Simulation summary

compound, symmetry, theory, ΔE for H2 release [eV per molecule], first-step weight loss due to H2 release [%]
H6 La1 Na1 Ru1, "F-43m, cubic", r2SCAN meta-GGA, 1.60, 1.50
Ba2 H6 Mg1, "P-3m1, trigonal", r2SCAN meta-GGA, 1.31, 0.74